GeSi5N8 (Pm), -1.5% biaxial strain in the (010) plane by PBEsol → longest Ge–neighbour distance in the first coordination sphere 1.818 angstrom, out-of-plane strain normal to (010) 0.685 %
monoclinic GeSi2N4 (No. 6), uniaxially strained by -1.5% along [100] by PBEsol → longest Ge–neighbour distance in the first coordination sphere 1.831 angstrom, average Poisson strain 0.426 %
monoclinic ordered Co2Si0.75Ge0.25 (No. 6), uniaxially strained by -1% along [010] by PBEsol → longest Ge–neighbour distance in the first coordination sphere 2.554 angstrom, average Poisson strain 0.334 %
monoclinic GeSi2 (No. 8), (001) in-plane biaxial strain of +0.75% by PBEsol → longest Ge–neighbour distance in the first coordination sphere 2.450 angstrom, out-of-plane strain normal to (001) -0.541 %
monoclinic ordered NiGe0.25Si0.75 (No. 4), at a pressure of 8 GPa by PBEsol → longest Ge–neighbour distance in the first coordination sphere 2.677 angstrom, volumetric change -4.056 %
orthorhombic Ca2Pd2Ge (No. 43), (100) in-plane biaxial strain of -0.5% by PBEsol → longest Ge–neighbour distance in the first coordination sphere 2.508 angstrom, out-of-plane strain normal to (100) 0.513 %
GeSi2C2Sn (Cm), +1% uniaxial strain along [010] by r²SCAN → longest Ge–neighbour distance in the first coordination sphere 2.547 angstrom, average Poisson strain -0.181 %
orthorhombic Hf3GeO8 (No. 25) by PBEsol → longest Ge–neighbour distance in the first coordination sphere 1.950 angstrom
orthorhombic Ge2NF (No. 39), at a pressure of 3 GPa by rev-vdW-DF2 → longest Ge–neighbour distance in the first coordination sphere 2.048 angstrom, volumetric change -4.706 %
monoclinic ZrGeSi (No. 15), uniaxially strained by -2.4% along [001] by PBEsol → longest Ge–neighbour distance in the first coordination sphere 3.459 angstrom, average Poisson strain 0.489 %
orthorhombic ordered Sn0.5Ge0.5O2 (No. 31), uniaxially strained by +4.5% along [100] by PBEsol → longest Ge–neighbour distance in the first coordination sphere 2.015 angstrom, average Poisson strain -1.500 %
orthorhombic ordered Ge0.5Si0.5O2 (No. 20), uniaxially strained by +1% along [001] by PBEsol → longest Ge–neighbour distance in the first coordination sphere 1.761 angstrom, average Poisson strain -0.075 %
ZnGeCSe (I212121), +3% biaxial strain in the (100) plane by PBEsol → longest Ge–neighbour distance in the first coordination sphere 1.973 angstrom, out-of-plane strain normal to (100) -3.498 %
monoclinic ordered Sn0.5Ge0.5 (No. 8), (001) in-plane biaxial strain of -1% by PBE → longest Ge–neighbour distance in the first coordination sphere 3.383 angstrom, out-of-plane strain normal to (001) 1.059 %
GeSi5 (C2/m), -1.5% uniaxial strain along [001] by PBEsol → longest Ge–neighbour distance in the first coordination sphere 2.441 angstrom, average Poisson strain 0.244 %
monoclinic ordered PtGe0.25Si0.75 (No. 6), (010) in-plane biaxial strain of +0.5% by PBEsol → longest Ge–neighbour distance in the first coordination sphere 2.909 angstrom, out-of-plane strain normal to (010) -0.605 %